Task: estimate the DFT-r2SCAN result for Ra3Ga3NbSi2O14 (P1).
Answer: atomic volume 14.8 Å³/atom